Compound & System & Theory & Remark & Largest O-Hf-Si angle [degrees] \\
\hline
gaseous Hf(SiMe3)(OMe)3⁻ & doublet, anion of: trimethoxo(trimethylsilyl)hafnium & ωB97X-D3(BJ) & the ion is at best metastable & 146 \\